1. interstitial N at the coincidence interface of B20 CoSi(001) with N-terminated TiN(111), 1.15 nm² of interface per solute atom, surface cell ratio 6:15, relative rotation 0°, residual TiN strain 1.5% / -2.4%: r2SCAN (remark: not checked against measurements; an idealized interface, with no sites tried inside the TiN; may not be fully relaxed; the host has moments that may be an artifact; the interface was relaxed in a higher electronic state) free surface segregation energy, bulk CoSi interstitial site → TiN fracture surface (negative when surface-bound) -2.29 eV